Calculated properties

Q: What does rev-vdW-DF2 give for Nb substituting for one Al atom at a depth of 4.7 Å in Al-terminated θ-CuAl2(001) (remark: this method missed its lab check on pure metals)?
A: The substitutional energy of Nb at the Al site (μ_Nb and μ_Al from the pure solids) is 0.25 eV.

Q: What does HSE06 on r2SCAN geometries give for an O atom (bonded to 1 In and 3 Zn; 3.16 Å from the defect) at an O vacancy (charge +2; the missing O was bonded to 1 In and 3 Zn; nearest metals Zn at 1.8 Å, In at 2.5 Å, Zn at 2.5 Å, Zn at 2.6 Å and In at 3.3 Å) in amorphous oxide of In and Zn in the atomic ratio 1:2 (remark: such values missed their lab check; a learned potential made the glass; includes a lasting rearrangement of the glass)?
A: The ¹⁷O QCC (C_Q) is 2.50 MHz.

Task: estimate the r2SCAN ΔSCF on r2SCAN+rVV10 geometries result for a C atom (in C12H33N4Zr; bonded to 2 H, N and C; one of 4 alike) of reacted Zr(NEtMe)4 (turned into C12H33N4Zr (with H from the slab, on Ga and O)) on amorphous InGaZnO4 with a surface OH density of 6.9 nm⁻² (coverage 0.43 per nm²) (remark: not checked against measurements; one small patch, and a learned potential made the glass; the surface is metastable, as it has a lower form; other products may be lower).
Answer: ΔE_B(C 1s) relative to gas-phase tetrakis(ethylmethylamino)zirconium (C bonded to 2 H, N and C) -0.51 eV, initial-state part of the C 1s shift (relative to C bonded to 2 H, N and C in gaseous Zr(NEtMe)4) 0.24 eV and final-state (screening) part of the C 1s shift (relative to C bonded to 2 H, N and C in gaseous Zr(NEtMe)4) -0.75 eV

Task: estimate the RPBE//r2SCAN+rVV10 result for the reaction Ga(OiPr)* + Cl* + iPrOH(g) → Ga(OiPr)2* + HCl(g) at a top Ga atom (originally bonded to 3 N and 2 Cl) on Cl-covered GaN(0001) having three Cl atoms for each four uppermost Ga (1.05 nm² cell) (remark: not checked against measurements; a state may be metastable; the polar slab has an unscreened field).
Answer: reaction energy ΔE for taking up the ligand 1.69 eV

Task: estimate the DFT-HSE06 result for a P vacancy near the interface of HfO2 on InP(001) with In surface termination (4.9 Å into the InP from interface 2, the lower cation-terminated (001) face of InP against HfO2, at a site bonded to 4 In) (remark: one site in one model; a metastable level; this method missed its lab check).
Answer: +1/0 CTL relative to the InP VBM 1.05 eV, E_C − E_t (+1/0, InP) 0.27 eV, thermodynamic charge-state transition energy (+1/0) measured from the valence band top of amorphous HfO2 2.58 eV, E_CBM(a-HfO2) − ε(+1/0) 2.98 eV, 0/-1 CTL relative to the InP VBM 0.72 eV and E_C − E_t (0/-1, InP) 0.60 eV

Task: estimate the r2SCAN-D4/SMD//B3LYP-D4 result for the Si(CF3)(OH)2-OSiH3 cluster (modelling a low-k film or a silane monolayer) undergoing H3O⁺-assisted hydrolysis of its Si-O bond in water (3 further explicit waters, etchant at 1 mol/L, associative path) (remark: this method missed its lab check; probably too high, as the hydronium must stay beside the bond).
Answer: G_rel of the product complex (25 °C, reference: infinitely separated reactants) 50.3 kJ mol⁻¹

Q: What does optB88-vdW//rev-vdW-DF2 give for MoO2Cl2 adsorbed on Mo(321) precovered with 7.2 CO per nm² (1.11 nm² cell) (remark: the same calculation in rev-vdW-DF2 missed its lab check on clean surfaces; the layer rearranges into a higher form than its reference, and a lower one may exist; it may split as it lands)?
A: The ΔE_ads (negative for stable adsorption) is -4.55 eV.

Q: What does r2SCAN ΔSCF give for a nearest-neighbor B_{Ge}–Sb_{Si} pair in zinc-blende SiGe in F-43m (an ordered alloy, charge 0, atom: B with 3 Si at 2.08 Å and 1 Sb at 2.33 Å, part of the defect) (remark: such values missed their lab check, which had only other elements; one k-point can split like atoms by about 0.3 eV)?
A: The B 1s core-level binding energy shift relative to substitutional B on the Ge site in charge state -1 is 0.62 eV, the B 1s BE shift due to initial-state effects, relative to the B-on-Ge defect at q = -1 is 0.68 eV and the final-state contribution to the B 1s core-level shift relative to B on the Ge site in charge state -1 is -0.06 eV.

Q: What does r2SCAN+rVV10 give for wurtzite-type Al0.75Sc0.25N containing O at 6.25% of anion sites and charge-balancing cation vacancies at 2.08% of cation sites ((0001) film at +1% biaxial strain, one quasi-random Al35Sc12N45O3 cell, uniform polarization reversal through the layered hexagonal structure) (remark: not checked against measurements)?
A: The ferroelectric switching barrier is 219.8 meV per formula unit and the E_reversed − E_initial (dopants fixed in place) is 10.3 meV per formula unit.

Q: What does one-shot HSE06 on r2SCAN+rVV10 orbitals and geometries give for an unsupported 8-cation-layer (101) slab cleaved from ferroelectric o-Hf0.5Zr0.5O2 (Pca21) (polar axis c, Hf and Zr in alternate planes, at +1.5% biaxial strain, with 1 × (OH⁻ added on the positive face and H⁺ added on the negative face) per 38 Å² cell) (remark: this method missed its lab check; sensitive to the arrangement of H; the k-mesh can miss a band edge)?
A: The ionization energy from the bulk VBM at the positive polar surface is 8.18 eV and the IP (bulk VBM, P⁻ surface) is 6.65 eV.

Q: What does DFT-r2SCAN give for an In atom (bonded to 6 O; 3.78 Å from the defect) at an O vacancy holding one H (charge +1; as H on metal; the missing O was bonded to 2 Ga and 2 Zn; nearest metals Zn at 1.7 Å, Ga at 1.9 Å, Ga at 2.3 Å, Zn at 2.4 Å and Ga at 3.4 Å) in amorphous 1:3:2 indium-gallium-zinc oxide (remark: such values missed their lab check, which had only other elements; a learned potential made the glass)?
A: The ¹¹⁵In NMR quadrupolar coupling parameter C_Q is -230 MHz and the quadrupolar asymmetry is 0.53.

Q: What does DFT-HSE06 give for a pair made of substitutional Mg on the Si site and substitutional vanadium on the Si site in 4H-silicon carbide (4H polytype, charge -2, spin 1/2, on the quasi-cubic site of Si and the quasi-cubic site of Si, about C1 symmetry, nucleus: Si with 4 C at 1.85 to 1.89 Å, 3.1 Å from the atom with the most spin) (remark: the isotropic part lacks core polarization)?
A: The ²⁹Si principal hyperfine coupling constant (smallest in magnitude) is -23.0 MHz, the ²⁹Si A-tensor principal component of second-largest magnitude is -23.4 MHz and the largest-magnitude principal value of the ²⁹Si hyperfine tensor is -27.7 MHz.

Task: estimate the LAK on r2SCAN geometries result for GaAs:Ti (F-43m, N_Ti = 6.9×10²⁰ cm⁻³, 3.12% of Ga sites) (periodic array of neutral dopants, at the undoped r2SCAN lattice, site symmetry -42m, no spin-orbit coupling) (remark: not checked against measurements; another form is close in energy, and other methods may prefer it; other states lie between the host-like edges).
Answer: calculated dopant-induced band-gap change ΔE_g between host-derived band edges 0.141 eV

Q: What does ωB97M-V/C-PCM//B3LYP-D4 give for the cleavage by two HF of the Si–O bond of Si(NH2)2(OH)–OSiH3, a silicon oxynitride cluster, in aqueous medium (3 further explicit waters, etchant at 1 mol/L, its parts already together, associative path) (remark: this method missed its lab check; probably overstates the barrier, as another protonated group would leave first)?
A: The free energy of activation ΔG_act (25 °C, max. rise from reactants or any prior minimum, even off-path) is 88.7 kJ mol⁻¹ and the log10 of the Eyring rate constant per bond (s⁻¹) at 25 °C and 1 M preassociated etchant is -2.7.

Q: What does r2SCAN+rVV10//rev-vdW-DF2 give for the reaction Ti(N(CH3)2)4* → Ti(N(CH3)2)3* + N(CH3)2* on Si-terminated C54-TiSi2(111) precovered with 3.9 N(CH3)2 per nm² (1.82 nm² cell) (remark: the same calculation in rev-vdW-DF2 missed its lab check on clean surfaces' barriers; the search may have missed a lower arrangement of the layer)?
A: The activation energy from the adsorbed reactant is 2.34 eV and the apparent activation energy relative to the gas-phase reactant is 1.71 eV.

Task: estimate the optB86b-vdW on r2SCAN geometries result for Sc migration by the vacancy mechanism in WC in P-6m2 (on W's site, paired with a vacancy of W) (remark: the same calculation in r2SCAN missed its lab check; may not be converged with the cell's size).
Answer: activation energy of diffusion at a fixed vacancy concentration 3.20 eV

Q: What does HSE06 on r2SCAN geometries give for Cu on Zn's site at the Zn core of the 30° Shockley partial in ZnS in F-43m (Burgers vector 1/6⟨112⟩, line along ⟨110⟩, glide plane (111), core structure: glide set, unreconstructed, one defect per 15.2 Å of line) (remark: the same calculation in r2SCAN missed its lab check in Si; includes the potential of a charged line, which depends on the cell)?
A: The E_b to the dislocation (E_b > 0 attractive), E_F − E_VBM = 1.05 eV is 1.13 eV and the E_b to the dislocation (E_b > 0 attractive), E_F − E_VBM = 2.42 eV is 1.13 eV.

Q: What does r2SCAN+rVV10 give for a surface Al atom (bonded to 3 N and F; 1.8 Å below the adsorbate-free surface's top heavy atom) beside intact adsorbed BCl3 on partially F-terminated AlN(0001) (three F to every four top Al atoms) (coverage 1.00 per nm²) (remark: the slab has an unscreened polarization field; a bond of the surface opens)?
A: The smallest bonded Al–N distance is 1.86 angstrom, the d_max(Al–N) is 1.91 angstrom and the bond length d(Al-F) is 1.94 angstrom.

Task: estimate the HSE06//r2SCAN+rVV10 result for an isolated Pt atom on bare Ge(100) with tilted surface dimers in p(2×2) order (remark: the same calculation in r2SCAN+rVV10 missed its lab check on barriers; the adatom is metastable, as it's lower once it enters or rearranges the surface; it may sink or react before it hops).
Answer: surface migration energy by the hopping mechanism, easiest direction 0.490 eV and hopping diffusion barrier along the second easiest direction 0.677 eV

Q: What does BEEF-vdW on rev-vdW-DF2 geometries give for an ordered monolayer of the carboxylic acid C19H38O2 (R-COOH → RCOO* + ½ H2, R = octadecyl) on pristine Ru(0001) (remark: not checked against measurements; a small difference, which magnifies errors)?
A: The incremental reaction energy per added molecule (3.97 → 4.54 nm⁻², negative if exothermic) is -1.5 eV and the incremental reaction energy per added molecule (4.54 → 5.29 nm⁻², negative if exothermic) is -3.0 eV.

Q: What does r2SCAN ΔSCF on r2SCAN+rVV10 geometries give for a C atom (bonded to H and 2 O, and to O of the surface) of intact adsorbed HCOOH on bare (010)-oriented β-Ga2O3 surface (coverage 0.73 per nm²) (remark: its lab check passed, but had no case like this; the surface is metastable, as it has a lower form; at best metastable, as a reacted form is lower; a bond of the surface opens)?
A: The C 1s BE (vs. E_vac of the adsorbate-free surface, one-point calibration to experiment) is 294.78 eV.

Q: What does PBEsol on HSE06 geometries give for a nearest-neighbor P_{Si}–Y_{Hf} pair in hafnon (hafnium silicate) (charge -1, spin 1/2, about C1 symmetry, nucleus: O with 1 P at 1.68 Å and 2 Hf at 2.08 to 2.19 Å, 1.68 Å from the atom with the most spin) (remark: this charge is never the stable one)?
A: The isotropic ¹⁷O hyperfine constant A_iso is -130 MHz, the axial component of the ¹⁷O hyperfine tensor, (A∥ − A_iso)/2 is -24.4 MHz, the nuclear quadrupole coupling constant of ¹⁷O is -3.81 MHz and the ∫(ρ↑ − ρ↓) dV over the atom's Voronoi cell is 0.159 electrons.

Task: estimate the DFT-r2SCAN result for an O atom (bonded to 4 Zn; 3.81 Å from the defect) at an O vacancy (charge 0; the missing O was bonded to 1 Ga and 3 Zn; nearest metals Zn at 1.5 Å, Ga at 2.2 Å, Zn at 2.4 Å, Zn at 2.6 Å and Ga at 3.1 Å) in amorphous In-Ga-Zn oxide (In:Ga:Zn = 1:3:6) (remark: such values missed their lab check; a learned potential made the glass; it may ionize in a larger cell).
Answer: ¹⁷O QCC (C_Q) 2.12 MHz and quadrupolar asymmetry 0.35

Task: estimate the PBEsol ΔSCF on HSE06 geometries result for an Al atom (bonded to 5 O at 1.78 to 1.98 Å; 6.4 Å from the defect's centre; 2.1 Å into the amorphous Al2O3 from the interface) at interstitial H (charge -1; 2.3 Å into the amorphous HfO2 from the interface) in a stack of amorphous HfO2 on amorphous Al2O3 (remark: atoms' shifts narrowly missed their lab check; one small model of the interface; the frozen core made Al's shifts 12% off in test molecules).
Answer: Al 2p core-electron binding energy shift (ΔCEBE), zeroed at the interior average of the amorphous Al2O3 film without the defect -0.01 eV, initial-state term of the Al 2p XPS chemical shift, measured from the mean peak position within the amorphous Al2O3 layer of the model without the defect 0.12 eV and Al 2p binding energy shift arising from final-state effects, relative to the average line inside the amorphous Al2O3 in the absence of the defect -0.13 eV

Task: estimate the DD-r2SCAN result for Sr on Hf's site next to Ti on Hf's site in monoclinic HfO2 in P21/c (in its lowest form at each charge) (remark: not checked against measurements).
Answer: Ω_rel for q = -2 with E_F at the valence-band maximum 13.1 Å³, ΔV_rel (q = -2, E_F = E_C) 10.6 Å³, gradient of formation energy against tensile biaxial strain, (001) plane, charge -2, p-type limit (E_F at VBM) -178 meV/% and formation energy strain slope, uniaxial tension ∥ [100], q = -2, E_F − E_VBM = 0 -153 meV/%

Q: What does DFT-r2SCAN give for tetragonal niobium trialuminide in I4/mmm (D022 structure, under a constant hydrostatic pressure of 8 GPa, in tension along [100], other stresses relaxed, stress and strain counted from the hydrostatic state)?
A: The Nb-Al bond length (most elongated bond of this type) under a tensile strain of 12.5% is 2.992 angstrom.

Q: What does DFT-r2SCAN give for chlorine substituting for oxygen in amorphous indium gallium zinc oxide (In:Ga:Zn = 3:1:1) (mean over sites) (remark: a learned potential made the glass; not checked against measurements; some of the neutral vacancies are shallow in r2SCAN, and may ionise in a larger cell)?
A: The Fermi level, counted upwards from the conduction band minimum, at which the ion takes two electrons and parts into a neutral O vacancy and a distant ion (charge +1) is 0.96 eV.

Q: What does r2SCAN+rVV10 on r2SCAN geometries give for the recoil ejection of O from the surface of initially bare MgO(100), with O replaced by 2 F at 11.4 per nm² (kick along the outward normal to the O atom, which has 4 O-Mg bonds to the surface and lies 2.09 Å below the highest atom, 1.41 nm² cell at 0 K) (remark: not checked against measurements)?
A: The energy cost of removing a neutral oxygen atom with all atomic positions fixed is 9.84 eV.

Task: estimate the DD-PBE0 on HSE06 geometries result for the point defect Zn_{Ge} in tetragonal germanium dioxide (charge 0, spin 1, about Cs symmetry, nucleus: O with 2 Ge at 1.95 to 1.97 Å and 1 Zn at 2.09 Å, with the most spin).
Answer: isotropic ¹⁷O hyperfine constant A_iso -28.2 MHz, axial component of the ¹⁷O hyperfine tensor, (A∥ − A_iso)/2 -62.3 MHz, nuclear quadrupole coupling constant of ¹⁷O -11.9 MHz and ∫(ρ↑ − ρ↓) dV over the atom's Voronoi cell 0.855 electrons

Task: estimate the transition-state theory on rev-vdW-DF2 with r2SCAN+rVV10's prefactor result for a single Ru adatom on monolayer h-BN under 1.5% of biaxial tension (remark: the same calculation in r2SCAN+rVV10 missed its lab check on barriers).
Answer: surface-diffusion hop rate per path, lowest-barrier direction, 25 °C 900000 s⁻¹, surface-diffusion hop rate per path, lowest-barrier direction, 100 °C 1.9e+07 s⁻¹, surface-diffusion hop rate per path, lowest-barrier direction, 250 °C 5.9e+08 s⁻¹ and surface-diffusion hop rate per path, lowest-barrier direction, 400 °C 4e+09 s⁻¹

Q: What does DFT-HSE06 give for the point defect Ag_{As} in monoclinic arsenic triselenide (on the 4e site with 3 Se neighbours at a mean 2.42 Å) (remark: less sure for a partly filled d or f shell)?
A: The (0/2+) level relative to the valence band maximum is 0.56 eV, the (0/2+) level's depth below the conduction band minimum is 1.48 eV, the (2-/0) level relative to the valence band maximum is 1.28 eV and the (2-/0) level's depth below the conduction band minimum is 0.76 eV.

Task: estimate the RPBE on r2SCAN geometries result for Ag migration by the vacancy mechanism in IrSi in Pnma (on Ir's site, paired with a vacancy of Ir, axes b < a < c) (remark: not checked against measurements; an upper bound; activation energies built on it missed their lab check).
Answer: diffusion barrier along [010] 2.91 eV, upper bound on the migration barrier within the (001) plane 3.11 eV, E_m (3D), upper bound 3.14 eV and energy of the highest solute–vacancy exchange transition state above the lowest-energy solute–vacancy pair 2.27 eV